When Hf3S5Te (R3, rhombohedral) is calculated with HSE06+D3, the reciprocal of the direction-averaged inverse hole effective mass is 0.363 m_e.
We ran DFT-PBEsol on Li2B2Se3S (C2) and found that its reciprocal of the direction-averaged inverse hole effective mass is 0.390 m_e, its VRH shear modulus G is 30.15 GPa, its Young's modulus (Voigt–Reuss–Hill average) is 77.63 GPa, its largest normal-mode wavenumber at the simulation cell's Brillouin-zone center is 659.0 cm-1, its excess enthalpy over a mechanical mixture of I-42d LiBSe2 and I-42d LiBS2 is 1.266 meV per atom and its Poisson's ratio (Voigt–Reuss–Hill average) is 0.287.
We ran DFT-r2SCAN on a sheet of InSe (remark: doubtful) and found that its reciprocal of the direction-averaged inverse hole effective mass is 3.943 m_e.
When InGaAl2P2Sb2 (Cm, monoclinic) is calculated with r²SCAN+SOC (remark: doubtful: the gap is so narrow that the bands may be inverted), the reciprocal of the direction-averaged inverse hole effective mass is 0.327 m_e.
We ran r²SCAN+D3(BJ) on Ca4S3OCl4 (C2, monoclinic) (remark: doubtful) and found that its reciprocal of the direction-averaged inverse hole effective mass is 2.167 m_e.
When BaCu2HfSe4 (I222) is calculated with DFT-PBEsol, the reciprocal of the direction-averaged inverse hole effective mass is 0.457 m_e.
We ran DFT-r2SCAN on CsCaMnCl6 (C2, monoclinic) (remark: doubtful) and found that its reciprocal of the direction-averaged inverse hole effective mass is 9.062 m_e.
We ran DFT-r2SCAN on HgSb2Se2Cl2 (C2/m, monoclinic) (remark: doubtful) and found that its reciprocal of the direction-averaged inverse hole effective mass is 2.346 m_e.